DFT results

Formula & Space group & System & Functional & Remark & Result \\
\hline
WGeSi & I4mm & - & DFT-PBE & doubtful: it includes the strain energy of another functional's geometry & formation energy -0.1 eV per atom \\
Ti$_{2}$RuAl & P4/mmm & Ga incorporated on the Al sublattice (Ga$_{Al}$), 25% Ga & vdW-DF-C09 & doubtful: the average over energy may be far from the value at the Fermi level itself, and can even change the other way & density of states N(E) averaged over approximately E$_{F}$ ± 0.4 eV 0.813 states/eV per atom \\